DFT results

Crystal & Case & Theory & Remark & Result \\
\hline
surface reaction MoF5(ads) + SiCl3(ads) → MoF4(ads) + SiCl3F(ads) on Si-terminated tetragonal MoSi2(112) & - & harmonic transition-state theory on r²SCAN+rVV10//rev-vdW-DF2 & the same calculation in rev-vdW-DF2 missed its lab check on barriers; a lower path, on which other bonds change too, may exist; further bonds break past the saddle & log10 of the forward rate coefficient in s⁻¹ per surface site at 200 °C, for unit coverages of the reactants -1.8; log10 of the forward rate coefficient in s⁻¹ per surface site at 300 °C, for unit coverages of the reactants 0.7; log10 of the forward rate coefficient in s⁻¹ per surface site at 400 °C, for unit coverages of the reactants 2.5; log10 of the site-normalized backward rate constant in s⁻¹ at unit coverages, 300 °C 2.8 \\
surface reaction AlH2I_ads → AlHI_ads + H_ads on CoAl(110), Al/Co termination & - & harmonic transition-state theory on RPBE//rev-vdW-DF2 & - & log10(k_f/s⁻¹) at 200 °C 13.0; log10(k_f/s⁻¹) at 300 °C 13.0; log10(k_f/s⁻¹) at 400 °C 13.0; log10 of the site-normalized backward rate constant in s⁻¹ at unit coverages, 300 °C 11.6; log10 of the reactive uptake coefficient per gas-surface collision at T = 300 °C 0.0 \\
the reaction Ni(dmap)* + H* → Ni* + Hdmap* on Si-terminated NiSi2(111) & Hdmap: 1-dimethylamino-2-propanol, dmap: 1-dimethylamino-2-propoxide & harmonic transition-state theory on rev-vdW-DF2 & this method missed its lab check on barriers; the saddle is only one stage's, and another may be higher; DFT didn't follow the whole path & log10 of the forward rate coefficient in s⁻¹ per surface site at 200 °C, for unit coverages of the reactants -7.1; log10 of the forward rate coefficient in s⁻¹ per surface site at 300 °C, for unit coverages of the reactants -3.2; log10 of the forward rate coefficient in s⁻¹ per surface site at 400 °C, for unit coverages of the reactants -0.5; log10 of the site-normalized backward rate constant in s⁻¹ at unit coverages, 300 °C 7.6 \\
c-[C(C(C)(CH3))CHCHC(CH3)CHCH]* + O* → c-[C(C(C)(CH3))CHCHC(CH2)CHCH]* + OH* on Ru(0001) & - & harmonic transition-state theory on rev-vdW-DF2 & this method missed its lab check on barriers & log10 of the forward rate coefficient in s⁻¹ per surface site at 200 °C, for unit coverages of the reactants -3.0; log10 of the forward rate coefficient in s⁻¹ per surface site at 300 °C, for unit coverages of the reactants -0.2; log10 of the forward rate coefficient in s⁻¹ per surface site at 400 °C, for unit coverages of the reactants 1.7; log10 of the site-normalized backward rate constant in s⁻¹ at unit coverages, 300 °C 3.2 \\
COOH* dissociation into CO* and OH* on Ir(111) & - & harmonic transition-state theory on r²SCAN+rVV10//rev-vdW-DF2 & the same calculation in rev-vdW-DF2 missed its lab check on barriers & log10(k_f/s⁻¹) at 200 °C 8.5; log10(k_f/s⁻¹) at 300 °C 9.4; log10(k_f/s⁻¹) at 400 °C 10.0; log10 of the site-normalized backward rate constant in s⁻¹ at unit coverages, 300 °C 5.5 \\
reaction Ir(acac)2* + H* → Ir(acac)* + Hacac* on Al/Ir-terminated IrAl(110) & Hacac: acetylacetone (enol), acac: acetylacetonate & harmonic transition-state theory on r²SCAN+rVV10//rev-vdW-DF2 & the same calculation in rev-vdW-DF2 missed its lab check on barriers; the barrier may be far too high, as the path may not begin at the reactant's lowest pose; DFT didn't follow the whole path & log10 of the forward rate coefficient in s⁻¹ per surface site at 200 °C, for unit coverages of the reactants -12.9; log10 of the forward rate coefficient in s⁻¹ per surface site at 300 °C, for unit coverages of the reactants -8.2; log10 of the forward rate coefficient in s⁻¹ per surface site at 400 °C, for unit coverages of the reactants -5.0; log10 of the site-normalized backward rate constant in s⁻¹ at unit coverages, 300 °C -5.7 \\
MoO2* decomposition to MoO* + O* over Mo/N-terminated β-Mo2N(001) & - & harmonic transition-state theory on rev-vdW-DF2 & this method missed its lab check on barriers & log10(k_f/s⁻¹) at 200 °C -6.6; log10(k_f/s⁻¹) at 300 °C -3.1; log10(k_f/s⁻¹) at 400 °C -0.7; log10 of the site-normalized backward rate constant in s⁻¹ at unit coverages, 300 °C 9.6 \\
reaction Ti(CH3)2Cp2* → Ti(CH3)Cp2* + CH3* on Si-terminated C54-TiSi2(111) precovered with 8.8 Si per nm² & simulation cell of 1.82 nm² in the surface plane & harmonic transition-state theory on optB88-vdW//rev-vdW-DF2 & the same calculation in rev-vdW-DF2 missed its lab check on clean surfaces' barriers; a pose with a barely broken bond is lower; an adsorbed state may be short-lived; the search may have missed a lower arrangement of the layer; may be too fast, as any rise to the separated fragments isn't counted & log10(k_f/s⁻¹) at 200 °C 11.2; log10(k_f/s⁻¹) at 300 °C 11.3; log10(k_f/s⁻¹) at 400 °C 11.4 \\